Computed values

When a H interstitial complexed with a substitutional N impurity at the O site (H_i–N_O) in A-type lanthana (charge -1, spin 1/2, on the O site with 6 La at a mean 2.73 Å, about C3v symmetry, nucleus: O with 4 La at 2.30 to 2.42 Å and 1 H at 2.64 Å, 2.64 Å from the atom with the most spin, mean of 3 alike) is calculated with r2SCAN on HSE06 geometries (remark: this charge is never the stable one), the quadrupole coupling eQVzz/h of ¹⁷O is 0.95 MHz and the net spin on the atom (in its Voronoi cell) is 0.043 electrons.
When Se-doped InN (P63mc, 2.78% of N sites substituted, 8.9×10²⁰ cm⁻³) (non-SOC calculation, ordered array of neutral impurities, host at its undoped r2SCAN lattice constants) is calculated with HSE06 on r2SCAN geometries (remark: this method missed its lab check), the computed change in the band gap (undoped host with as many electrons in jellium) is -0.088 eV, the rise of the absorption edge (undoped host with as many electrons in jellium) is 1.678 eV, the optical effective mass (undoped host with as many electrons in jellium) is 0.381 m_e and the unscreened plasma energy (undoped host with as many electrons in jellium) is 1.80 eV.
When an In atom (bonded to 5 O at 2.10 to 2.17 Å) in a-In–Ga–Zn–O with cation ratio In:Ga:Zn = 1:3:6 (quenched sample no. 6, free of defects) is calculated with r2SCAN with semicore states (remark: such values missed their lab check, which had only other elements; a learned potential made the glass), the quadrupole coupling C_Q of ¹¹⁵In is 163 MHz.
When an O vacancy complexed with a substitutional Sr impurity at the Zr site (V_O–Sr_Zr) in monoclinic zirconium dioxide (P21/c) (lowest-energy configuration for each charge state) is calculated with DFT-r2SCAN (remark: not checked against measurements), the lowest principal value of the elastic dipole (positive if it expands the crystal) (charge -2, Fermi level at the valence band top) is 5.4 eV, the middle principal value of the elastic dipole (positive if it expands the crystal) (charge -2, Fermi level at the valence band top) is 12.9 eV and the highest principal value of the elastic dipole (positive if it expands the crystal) (charge -2, Fermi level at the valence band top) is 20.9 eV.
When the AlH(CH3)2* → Al(CH3)2* + H* step on Al-terminated Al3Ta(110) at a N(CH3)2 precoverage of 3.6 nm⁻² (supercell area of 1.4 nm²) is calculated with harmonic transition-state theory on optB88-vdW//rev-vdW-DF2 (remark: the same calculation in rev-vdW-DF2 missed its lab check on clean surfaces' barriers), the log10 of the forward rate constant in s⁻¹ (200 °C) is 8.5, the log10 of the forward rate constant in s⁻¹ (300 °C) is 9.4, the log10 of the forward rate constant in s⁻¹ (400 °C) is 10.0 and the log10 of the reaction probability per collision from the gas (300 °C, if the layer doesn't block it) is -1.9.
We ran rev-vdW-DF2 on the elementary step SiHCl3* → SiCl3* + H* on the Si termination of tetragonal MoSi2(112) at 6.5 nm⁻² Br precoverage (supercell area of 1.24 nm²) (remark: the layer has a lower arrangement that the search missed; the surface itself rearranges; counts from the reactant's rearranged layer; the top may be too high, as its layer is in a higher form than the reactant's) and found that its Si-H distance in the transition state (breaking bond) is 1.88 Å, its magnitude of the transition state's imaginary frequency (rigid slab) is 198 cm-1, its net Bader charge on the adsorbate in the transition state is -0.36 e and its zero-point correction to the forward barrier is -0.07 eV.
We ran detailed balance with unit sticking on rev-vdW-DF2 on CH4 adsorbed on Al-terminated Ni2Al3(10-11) (remark: this method missed its lab check on binding energies) and found that its log10 of the desorption rate constant in s⁻¹ (200 °C) is 11.2, its log10 of the desorption rate constant in s⁻¹ (300 °C) is 11.2 and its log10 of the desorption rate constant in s⁻¹ (400 °C) is 11.2.
We ran HSE06 at r2SCAN's lattice on Cd on Ga's site next to Si on Ga's site in zinc-blende GaP (F-43m) (charge 0, Cs symmetry) and found that its mean distance from Si to 4 P neighbours (for the defect's Si, 64-site cell, one k-point) is 2.273 Å.
We ran optB86b-vdW on r2SCAN geometries on Sb diffusing by the vacancy mechanism in Al3Ru2 (I4/mmm) (Al sublattice, paired with V_Al, rich limits at the elemental references or the onset of spontaneous vacancy formation, other compounds not considered) (remark: the same calculation in r2SCAN missed its lab check; an upper bound; diffusion in real samples may be far faster) and found that its activation energy of diffusion with equilibrium vacancies (Ru-rich) is 2.76 eV and its activation energy of diffusion with equilibrium vacancies (Al-rich) is 3.88 eV.
We ran r2SCAN+rVV10 on a free-standing (101) film of 6 cation layers cut from tetragonal (P42/nmc) ZrO2 (indexed on a 3.6 × 3.6 × 5.2 Å cell, with 2 H2O taken up on each face, doped with 1 Sr for Zr and 1 O vacancy per 45 Å² cell, dopants in the second cation layer) (remark: not checked against measurements; includes a lasting rearrangement of the host; sensitive to the arrangement of H; the k-mesh can miss a band edge) and found that its ionisation energy (face near the dopants) is 6.04 eV, its ionisation energy (far face) is 6.89 eV, its electron affinity (face near the dopants) is 1.98 eV, its electron affinity (far face) is 2.84 eV and its computed band gap (counting any surface states) is 4.06 eV.
We ran HSE06 on r2SCAN geometries on an In atom (bonded to 5 O; 3.38 Å from the defect) at an O vacancy with one H 2.1 Å away (charge -1; as H on metal; the missing O was bonded to 2 In and 1 Ga; the metals nearest to the vacant site are Ga at 1.6 Å, In at 2.0 Å, In at 2.2 Å, In at 3.7 Å and Ga at 3.7 Å) in amorphous In-Ga oxide (In:Ga = 1:1) (remark: such values missed their lab check, which had only other elements; a learned potential made the glass; it may ionize in a larger cell; metals trap two of the electrons, and in HSE06 such forms are almost never as stable as charge +1) and found that its quadrupole coupling C_Q of ¹¹⁵In is 186 MHz.
When the dissociation of adsorbed CH3CH(CH3)NH2 into adsorbed CH3CH(CH3)NH and H on Ni/Si-terminated NiSi(010) (b < a < c setting) is calculated with optB88-vdW//rev-vdW-DF2 (remark: the same calculation in rev-vdW-DF2 missed its lab check), the activation barrier from the adsorbed reactant is 0.67 eV and the energy of the transition state relative to the gas-phase reactant is -0.89 eV.
We ran LAK on r2SCAN geometries on InAlP2 (P-4m2) with Cd on 6.25% of the In sites (6.8×10²⁰ cm⁻³) (ordered alloy, periodic array of neutral dopants, at the undoped r2SCAN lattice, no spin-orbit coupling) (remark: not checked against measurements) and found that its Fermi level below the valence band edge (undoped host with as many holes in jellium) is 0.199 eV.
When CH3 adsorbed on Ru(0001) precovered with 1.9 (MeCp) per nm² (1.59 nm² cell) is calculated with rev-vdW-DF2 (remark: this method missed its lab check on clean surfaces), the adsorption energy (negative if bound) is -2.31 eV.
When Zn2SnO4 (P4122) with W on 25% of the Sn sites (3.1×10²¹ cm⁻³) (periodic array of neutral dopants, at the undoped r2SCAN lattice, no spin-orbit coupling) is calculated with LAK on r2SCAN geometries (remark: the same calculation in HSE06 missed its lab check; dopant states pin the Fermi level, so the carrier count is an estimate), the optical effective mass along c (undoped host with as many electrons in rigid bands) is 0.288 m_e and the optical effective mass perpendicular to c (undoped host with as many electrons in rigid bands) is 0.285 m_e.
When an extra Co atom in amorphous WO3 (charge +3, Fermi level at mid-gap, mean over cells' lowest sites) is calculated with r2SCAN+rVV10 on r2SCAN geometries (remark: not checked against measurements; a learned potential made the glass; the glass settled further in some cells), the solution energy (against bulk Co) is -2.56 eV and the solution energy (against a free Co atom) is -7.45 eV.